Computed values

GFN1-xTB (tight binding) gives tetragonal Ga<sub>4</sub>AlAs<sub>5</sub> (gallium aluminum arsenide) (I-4, tetragonal) (+1% equibiaxial strain in (001)) an average volume per atom of 23.8 Å³ per atom.